First-principles data

Within r²SCAN, a (201) slab of AgCu3O4 in Pmmm, #47 (slab: large) is found to have a fluorine adsorption energy calculated with the r²SCAN functional of 0.51 eV.